1. the reaction HCOOH* → COOH* + H* on Ru(0001) precovered with 1.3 (Cp) per nm², 1.59 nm² cell: rev-vdW-DF2 C-H bond length in the transition state (breaking bond) 1.37 Å, imaginary frequency of the transition state (magnitude, rigid slab) 398 cm⁻¹, q$_{ads}$(TS), net Bader charge -0.60 e, change in forward activation energy on including zero-point energy -0.13 eV
2. the reaction Ni(CH2CHCH2)(Cp)* → Ni(CH2CHCH)(Cp)* + H* on Si-terminated NiSi2(111) precovered with 5.2 H per nm², 1.15 nm² cell: rev-vdW-DF2 C-H bond length in the transition state (breaking bond) 1.51 Å, imaginary frequency of the transition state (magnitude, rigid slab) 701 cm⁻¹, q$_{ads}$(TS), net Bader charge -0.76 e, change in forward activation energy on including zero-point energy -0.21 eV
3. cyclo[CH$_{2}$CH$_{2}$CH$_{2}$CHCH]* → cyclo[CH$_{2}$CH$_{2}$CHCHCH]* + H* step on ZrSi$_{2}$(021) (Si termination, axes c < a < b): rev-vdW-DF2 C-H bond length in the transition state (breaking bond) 1.53 Å, imaginary frequency of the transition state (magnitude, rigid slab) 786 cm⁻¹, q$_{ads}$(TS), net Bader charge -1.00 e, change in forward activation energy on including zero-point energy -0.16 eV
4. decomposition of surface-bound CH$_{2}$C(O)CHC(CH)O to surface-bound CHC(O)CHC(CH)O and hydrogen adatom on Ir(100): rev-vdW-DF2 C-H bond length in the transition state (breaking bond) 1.48 Å, imaginary frequency of the transition state (magnitude, rigid slab) 748 cm⁻¹, q$_{ads}$(TS), net Bader charge -0.99 e, change in forward activation energy on including zero-point energy -0.15 eV
5. reaction Co(Me-amd)2* → Co(CH3NC(CH3)NCH2)(Me-amd)* + H* on Co/Si-terminated CoSi(100) precovered with 5.1 CH3 per nm², 1.56 nm² cell, Me-amd: N,N'-dimethylacetamidinate: rev-vdW-DF2 C-H bond length in the transition state (breaking bond) 1.74 Å, imaginary frequency of the transition state (magnitude, rigid slab) 616 cm⁻¹, q$_{ads}$(TS), net Bader charge -1.01 e, change in forward activation energy on including zero-point energy -0.19 eV
6. CH$_{3}$C(CH)(CH$_{3}$)NH$_{2}$ + O → CH$_{3}$C(C)(CH$_{3}$)NH$_{2}$ + OH reaction with all species adsorbed on W(110): rev-vdW-DF2 C-H bond length in the transition state (breaking bond) 1.64 Å, H-O bond length in the transition state (forming bond) 1.24 Å, imaginary frequency of the transition state (magnitude, rigid slab) 1429 cm⁻¹, q$_{ads}$(TS), net Bader charge -1.71 e, change in forward activation energy on including zero-point energy -0.12 eV
7. the reaction CpH* → (Cp)* + H* on Rh(100): rev-vdW-DF2 C-H bond length in the transition state (breaking bond) 1.33 Å, imaginary frequency of the transition state (magnitude, rigid slab) 449 cm⁻¹, q$_{ads}$(TS), net Bader charge -0.14 e, change in forward activation energy on including zero-point energy -0.11 eV
8. reaction MoCp(CO)2(NO)* → Mo(cyclo[CCHCHCHCH])(CO)2(NO)* + H* on Mo(110) precovered with 6.8 O per nm², slab area 1.75 × 10⁻¹⁴ cm² per cell: rev-vdW-DF2 (remark: the barrier may be too high, as the path starts above the reactants' lowest state) C-H bond length in the transition state (breaking bond) 1.50 Å, imaginary frequency of the transition state (magnitude, rigid slab) 1033 cm⁻¹, q$_{ads}$(TS), net Bader charge -2.32 e, change in forward activation energy on including zero-point energy -0.19 eV